Simulation summary

Within HSE06 hybrid DFT, ordered Ga$_{0.5}$Al$_{0.5}$N (space group P3m1, trigonal) is found to have a magnetization M of 0.00 μB per atom.